formula	symmetry	system	functional	remark	result
HfZr3Zn2In5	Pm	-	r2SCAN	-	avg. distance from Zr to its 12 NNs 3.091 Å; avg. distance from Hf to its 12 NNs 3.047 Å
(0001)-oriented CuSe2 surface	P6_3/mmc	9.7 Å film	LDA	doubtful: it includes the strain energy of another functional's geometry	surface formation energy 0.79 J/m^2
ZrPd2Sb	P63/mmc	As substituting for Sb, 1 in 8	mBEEF	doubtful: it includes the strain energy of another functional's geometry	substitution energy 0.35 eV
VPd2Au2	I4/mmm	-	PBEsol	-	density of states within about 0.2 eV of the Fermi energy 0.862 states/eV per atom; Hill-averaged shear modulus GH 55.70 GPa; VRH Young's modulus 152.5 GPa; elastic modulus C11 317.5 GPa; elastic modulus C12 116.1 GPa; elastic modulus C13 156.3 GPa